compound & space group & theory & formation energy [eV per atom] \\
\hline
orthorhombic Sr$_{3}$SiO & Imma & OFR2 & -1.40 \\